Relaxed structures from a DFT study of the reaction SiH3Cl* → SiH2Cl* + H* on Si-terminated C54-TiSi2(111) precovered with 3.7 N(CH3)2 per nm²

They can include metastable forms and reference structures, such as a clean host or a free molecule. Learned potentials proposed many of the starting structures, and made any amorphous part.

A slab (C10H30N5Si48Ti24), relaxed in rev-vdW-DF2 with the first 30 atoms held:
117
Lattice="11.8869 0 0 -3.2621 11.4608 0 0 0 25" pbc="T T F"
Si 0.07 2.651 6
Si 6.014 2.651 6
Si 2.945 6.471 6
Si 8.889 6.471 6
Si -0.123 10.292 6
Si 5.82 10.292 6
Si 3.042 1.896 6.934
Si 8.986 1.896 6.934
Si -0.026 5.716 6.934
Si 5.917 5.716 6.934
Si 2.849 9.536 6.934
Si 8.792 9.536 6.934
Ti 5.072 0.384 7.256
Ti 11.016 0.384 7.256
Ti 2.004 4.204 7.256
Ti 7.947 4.204 7.256
Ti -1.065 8.024 7.256
Ti 4.879 8.024 7.256
Ti -0.968 3.448 8.19
Ti 4.975 3.448 8.19
Ti 1.907 7.269 8.19
Ti 7.85 7.269 8.19
Ti -1.162 11.089 8.19
Ti 4.782 11.089 8.19
Si 1.062 1.936 8.512
Si 7.005 1.936 8.512
Si 3.937 5.757 8.512
Si 9.88 5.757 8.512
Si 0.868 9.577 8.512
Si 6.812 9.577 8.512
Si 3.99 1.195 9.446
Si -2.152 8.836 9.45
Si 9.927 1.209 9.455
Si 0.932 5.037 9.452
Si 6.855 5.023 9.454
Si 3.791 8.847 9.45
Si 2.925 3.45 9.706
Si 8.855 3.459 9.735
Si -0.148 7.278 9.734
Si 5.797 7.28 9.728
Si 2.731 11.098 9.742
Si 8.676 11.087 9.711
Si -0.034 2.694 10.541
Si 5.9 2.726 10.56
Si 2.844 6.523 10.581
Si 8.766 6.54 10.565
Si 5.704 10.334 10.578
Si -0.232 10.358 10.567
Ti 1.999 1.182 11.098
Ti 7.921 1.169 11.117
Ti -1.083 4.99 11.111
Ti 4.864 5.012 11.147
Ti 1.794 8.818 11.121
Ti 7.751 8.842 11.138
Ti 10.897 0.381 11.881
Ti 1.921 4.228 11.872
Ti 4.745 8.014 11.913
Ti 4.982 0.387 12.002
Ti 7.844 4.221 12.002
Ti -1.143 8.019 12.004
Si 9.822 2.683 12.146
Si 3.934 2.744 12.184
Si 0.908 6.506 12.159
Si 6.806 6.59 12.233
Si 3.79 10.33 12.198
Si -2.196 10.392 12.209
Si 6.247 2.393 12.915
Si 0.251 2.562 12.9
Si 9.13 6.212 12.919
Si 0.13 10.015 12.923
Si 6.098 10.111 13.136
Si 3.174 6.295 13.198
N 7.09 3.454 14.122
N -1.859 7.236 14.117
N 0.925 11.136 14.111
H 2.548 1.022 14.25
H 5.504 4.861 14.324
H -0.421 5.69 14.415
H 8.491 8.685 14.369
H 8.554 1.946 14.467
H 2.468 9.729 14.498
H 2.65 3.895 14.673
H 10.766 0.344 14.885
C 3.339 0.601 14.883
C 6.291 4.393 14.928
N 3.073 5.943 14.93
N 6.364 10.035 14.87
C 8.067 2.775 14.998
C -0.882 6.522 14.965
C 9.277 8.188 14.952
C 1.916 10.524 15.018
H 5.409 8.19 15.107
H 3.956 1.43 15.272
H 8.845 3.491 15.316
H 6.945 5.191 15.324
H -0.084 7.218 15.278
H -1.922 8.957 15.344
H 2.64 11.289 15.351
C 2.626 4.669 15.457
H 3.309 7.95 15.487
C 7.094 11.061 15.587
H 2.871 0.077 15.739
C 5.824 9.001 15.723
H 5.822 3.869 15.783
H 8.812 7.664 15.81
H 7.563 2.374 15.898
H 1.589 4.722 15.851
H -1.38 6.12 15.869
C 3.088 6.978 15.942
H 1.417 10.092 15.907
H 7.941 10.629 16.158
H 9.706 0.133 16.311
H 3.28 4.336 16.288
H 2.104 7.055 16.45
H 6.613 8.566 16.368
H 5.026 9.384 16.392
H 3.846 6.778 16.726
